Simulation summary

- tetragonal CdSnP2(110)/cubic CdS(110) junction: r2SCAN+rVV10 (remark: not checked against measurements) VBO (CdSnP2 relative to CdS) 0.92 eV, CBO (CdSnP2 relative to CdS) 0.24 eV
- monoclinic Ta2O5(100)/hexagonal BaNiO3(10-10) junction: r2SCAN+rVV10 with HSE06 band edges VBO (Ta2O5 relative to BaNiO3) -0.64 eV, CBO (Ta2O5 relative to BaNiO3) 0.84 eV
- cubic SiGe(110)/rhombohedral KHoS2(10-14) junction: r2SCAN+rVV10 with HSE06 band edges (remark: 4f levels left out) VBO (SiGe relative to KHoS2) 1.75 eV, CBO (SiGe relative to KHoS2) -0.42 eV
- I-42d CuGaTe2(103) on I-42d AgInS2(103): r2SCAN+rVV10 with HSE06 band edges (remark: not checked against measurements) VBO (CuGaTe2 relative to AgInS2) 1.03 eV, CBO (CuGaTe2 relative to AgInS2) 0.78 eV